First-principles data

At the r2SCAN+rVV10 level, NbRuW17S35 in P3m1 shows a density ρ of 7.64 g/cm^3, an energy above the lowest-energy combination of other phases of 62 meV atom⁻¹ and a cohesive energy per atom of 5.74 eV atom⁻¹.
According to r2SCAN+rVV10, C4N5S3 in P21/c has a density ρ of 2.25 g/cm^3, an energy above the lowest-energy combination of other phases of 297 meV atom⁻¹ and a cohesive energy per atom of 5.06 eV atom⁻¹.
At the r2SCAN meta-GGA level, ScZrFe3Al in P6_3mc shows a density ρ of 6.01 g/cm^3, an energy above the lowest-energy combination of other phases of 11 meV atom⁻¹, a cohesive energy per atom of 4.84 eV atom⁻¹ and a DOS at the Fermi level of 0.46 per eV per atom.
According to r2SCAN+D4, HfMo6S14Br6Cl6 in R-3m has a density ρ of 3.67 g/cm^3 and an energy above the lowest-energy combination of other phases of 24 meV atom⁻¹.
At the r2SCAN meta-GGA level, HfZnP2 in P3m1 shows a density ρ of 6.54 g/cm^3, an energy above the lowest-energy combination of other phases of 110 meV atom⁻¹, a cohesive energy per atom of 4.43 eV atom⁻¹ and a DOS at the Fermi level of 0.07 per eV per atom.
According to r2SCAN+rVV10, PuB6O12 in R-3 has a density ρ of 4.03 g/cm^3, an energy above the lowest-energy combination of other phases of 131 meV atom⁻¹ and a cohesive energy per atom of 6.47 eV atom⁻¹.
At the r2SCAN meta-GGA level, Ta2Mo4C5 in P2/m shows a density ρ of 10.92 g/cm^3, an energy above the lowest-energy combination of other phases of 95 meV atom⁻¹, a cohesive energy per atom of 7.21 eV atom⁻¹ and a DOS at the Fermi level of 0.37 per eV per atom.
According to r2SCAN meta-GGA, Ca2Hf2N3 in R-3m has a density ρ of 7.46 g/cm^3, an energy above the lowest-energy combination of other phases of 73 meV atom⁻¹, a cohesive energy per atom of 6.02 eV atom⁻¹ and a DOS at the Fermi level of 0.30 per eV per atom.
At the r2SCAN meta-GGA level, Ca2PN3 in Cmc2_1 shows a density ρ of 3.08 g/cm^3 and a cohesive energy per atom of 4.88 eV atom⁻¹.
According to r2SCAN meta-GGA, PdZrTe2 in P3m1 has a density ρ of 7.07 g/cm^3 and a cohesive energy per atom of 4.35 eV atom⁻¹.
At the r2SCAN meta-GGA level, Li5ScS4 in Pmmn shows a density ρ of 1.80 g/cm^3, an energy above the lowest-energy combination of other phases of 86 meV atom⁻¹ and a cohesive energy per atom of 4.00 eV atom⁻¹.
At the r2SCAN meta-GGA level, LaNiGa3 in I4mm shows a density ρ of 7.21 g/cm^3, an energy above the lowest-energy combination of other phases of -7 meV atom⁻¹, a cohesive energy per atom of 4.08 eV atom⁻¹ and a DOS at the Fermi level of 0.46 per eV per atom.
At the rev-vdW-DF2 level, Ga4O5F2 in C2/m shows a density ρ of 5.30 g/cm^3 and an energy above the lowest-energy combination of other phases of 40 meV atom⁻¹.
In the lab, LaP3O9 (amorphous) shows a density of 3.26 g/cm³ (melt-quenched glass). According to r2SCAN meta-GGA, LaP3O9 in C222_1 has a density ρ of 3.42 g/cm^3, an energy above the lowest-energy combination of other phases of -10 meV atom⁻¹ and a cohesive energy per atom of 5.78 eV atom⁻¹.
According to r2SCAN meta-GGA, TlYTeSe in R3m has a density ρ of 6.49 g/cm^3, an energy above the lowest-energy combination of other phases of 11 meV atom⁻¹ and a cohesive energy per atom of 4.18 eV atom⁻¹.
At the r2SCAN+rVV10 level, Ge40Sb7 in P31m shows a density ρ of 5.50 g/cm^3, an energy above the lowest-energy combination of other phases of 65 meV atom⁻¹, a cohesive energy per atom of 3.81 eV atom⁻¹ and a DOS at the Fermi level of 0.15 per eV per atom.